Calculated properties

B3LYP-D4/C-PCM predicts that the aqueous cleavage of the Hf-O bond of Hf(OH)3-OZr(OH)3 (a cluster model of doped or mixed HfO2) by OH⁻ (3 further explicit waters, etchant at 1 mol/L, hydrolysis) (remark: this method missed its lab check; the metal has fewer neighbors than in many solids, so may react far more easily than its film; the metal may hold too few waters; ωB97M-V's barriers on metals are below measured ones; forms with a further bridge, which can be much lower, were left out) has a Gibbs energy rise at 25 °C (between the two points that set ωB97M-V's barrier) of 44.5 kJ/mol.
DFT-r2SCAN gives polar orthorhombic (Pca21) Hf0.5Zr0.5O2 with La on 6.25% of the cation sites and compensating vacancies on 1.56% of the O sites ((111)-oriented film at +2% biaxial strain, single Hf15Zr15La2O63 special quasirandom structure, lowest unconstrained polarization-switching path found for 32 formula units) (remark: not checked against measurements) a switching barrier of 14.2 meV per formula unit.
ωB97M-V//r2SCAN+rVV10 predicts that the reaction ZnCl2(NMe3)2* + 2 H* (on O) → Zn vacancy holding 2 H + ZnCl2(NMe3)2(g) at a top Zn atom (originally bonded to 3 O) on bare wurtzite ZnO(10-10) (1.34 nm² cell) (remark: not checked against measurements; a state may be metastable) has a desorption energy of the etch product of 2.81 eV.
r2SCAN+rVV10 gives single K atom on freestanding monolayer 1H-MoS2 with one Mo and three adjacent S atoms removed from the upper face (at the first-order saddle point of the penetration path) a deformation energy of the sheet of 2.45 eV.
optB88-vdW//rev-vdW-DF2 gives hexagonal Ti5Si3 a harmonic enthalpy of formation at 298 K of -0.711 eV/atom.
transition-state theory on ωB97M-V//r2SCAN+rVV10 predicts that the reaction SiMe3(NMe2) → SiMe3* + NMe2* (with further changes of bonds; SiMe3(NMe2) = (dimethylamino)trimethylsilane) on amorphous HfO2 with 6.7 OH per nm² (1.19 nm² cell, gas at 10 Pa) (remark: r2SCAN+rVV10 missed its lab check on sticking probabilities; one patch of a glass that a learned potential made; with estimated vibrations) has a log10 of the rate constant of the reaction from the adsorbed state in s⁻¹ (250 °C) of -2.5.
LAK on r2SCAN geometries predicts that a Zn atom (bonded to 5 O at 1.94 to 2.41 Å) in amorphous indium gallium zinc oxide with an atomic ratio of In:Ga:Zn = 1:3:2 (defect-free, melt-quenched sample 5) (remark: such values missed their lab check; a learned potential made the glass) has a quadrupole coupling C_Q of ⁶⁷Zn of 20.4 MHz.
DFT-PBEsol predicts that the band of the Ga-O stretch of OH bonded to Ga (mixed with the bend of OH bonded to two Zn; the lower in wavenumber of 2 such; one mode per cell) on InGaZnO4 (amorphous, surface OH: 6.9 nm⁻²) (A_cell = 1.2 nm²) (remark: such values missed their lab check in r2SCAN+rVV10; one small patch, and a learned potential made the glass) has a harmonic wavenumber of 634 cm-1.
RPBE ΔSCF on r2SCAN+rVV10 geometries predicts that a C atom (bonded to 3 H and N; one of 2 alike) of intact adsorbed SiMe3(NMe2) on bare (100) face of TiN (adsorbed at an areal density of 0.86/nm²) (remark: not checked against measurements; the hole is probably overscreened in this small cell) has a core-level C 1s binding-energy shift (relative to C bonded to 3 H and N in gaseous SiMe3(NMe2), after adding the adsorbate-free surface's work function) of -1.52 eV.
RPBE gives asymmetric coincidence boundary in fcc Cu (Σ27, 35.4°, (1 -4 1)∥(-11 -4 5)) with an C interstitial (site no. 47 of 65 in order of increasing energy from a machine-learning potential, 1.23 solutes per nm²) (remark: not checked against measurements) a segregation energy from its most stable site in bulk Cu (negative if bound) of -0.13 eV.
scalar-relativistic ωB97M-V predicts that the beryllium–nickel neutral-atom pair in isolation (energy: CM frame, scattering: classical, potential: repulsive part, state: lowest found) (remark: not checked against measurements) has a momentum-transfer cross section (at 100 eV) of 1.62 Å², a momentum-transfer cross section (at 300 eV) of 0.889 Å², a momentum-transfer cross section (at 1000 eV) of 0.375 Å² and a momentum-transfer cross section (at 3000 eV) of 0.150 Å².
DFT-HSE06 gives a-InGaZnO (In:Ga:Zn = 2:2:1) with one O atom replaced by N (O site originally coordinated by Ga (1.83 Å), Zn (1.99 Å) and In (2.18 Å), E_F at the CBM, referenced to ½N2 and ½O2) (remark: a learned potential made the glass; not checked against measurements, and a related check on crystals missed; one site in one model) a formation energy (charge +1) of 5.67 eV and a formation energy (charge -1) of 4.09 eV.